Simulation summary

Compound & Symmetry & System & Theory & Remark & Result \\
\hline
F on O's site in a stack of orthorhombic Hf0.5Zr0.5O2 between W(001) electrodes with 6.0 more O per nm² & - & interface #2, 1.9 Å from the electrode's outermost atomic layer, first shell of 1 Hf and 2 W, 7.5×10¹³/cm² & r²SCAN & one site in one model; only its sign was checked against measurements & ΔΦ$_B$,n (> 0 when the effective work function increases) -0.04 eV \\
CO adsorbed on Rh(111) with an O precoverage of 4.0 nm⁻² & - & supercell area of 1.01 nm² & rev-vdW-DF2 & the search may have missed a lower arrangement of the layer & shortest C–Rh bond length between adsorbate and surface 1.84 Å; C-O bond length of the adsorbed species 1.15 Å \\
diamond cubic Si & Fd-3m & Bi on Si's site next to interstitial F, charge 0, C3v symmetry, local vibrational mode: the only one, mainly a stretch of Si-F & RPBE at r2SCAN's lattice & - & harmonic vibrational frequency (64-site supercell, single k-point) 528 cm-1 \\
the gas-phase dissociative electron attachment e⁻ + 1-C4F8 → CF3CF2CFCF + F⁻ & - & parent molecule: octafluoro-1-butene & r2SCAN-D4//ωB97X-D3(BJ) & not checked against measurements & minimum energy thermochemically required for the reaction at 0 K 2.02 eV \\
monoclinic HfO2 & P21/c & C on O's site next to interstitial H, charge 0, spin 1/2, on the O site with 3 Hf at a mean 2.08 Å, about C1 symmetry, nucleus: Hf with 6 O at 2.03 to 2.27 Å and 1 C at 2.30 Å, 2.3 Å from the atom with the most spin & PBEsol on HSE06 geometries & this charge is never the stable one & atomic spin population (Voronoi partitioning) 0.042 electrons \\
Si2Cl6 adsorbed on Si-terminated ZrSi2(021) (axes c < a < b) & - & - & RPBE//rev-vdW-DF2 & the same calculation in rev-vdW-DF2 missed its lab check & adsorption energy ΔE$_{ads}$ (exothermic negative) 0.46 eV; formation energy referenced to gas-phase HCl, SiH$_4$ and H$_2$ -3.55 eV \\
gaseous formic acid (HCOOH) & - & C atom (bonded to H and 2 O), isolated molecule & r2SCAN+rVV10 & - & C–H bond length 1.10 Å; shortest C-O bond distance 1.20 Å; maximum bond distance r$_{max}$(C–O) 1.34 Å \\
VSi2 & P6222 & interstitial H, another low site, H next to 2 V and 2 Si, 1.62 Å from the nearest ideal Si site & PBEsol on rescaled r2SCAN geometries & not checked against measurements & ΔE without ZPE vs. the lowest-energy r2SCAN site (H next to 2 V and 2 Si) 0.18 eV \\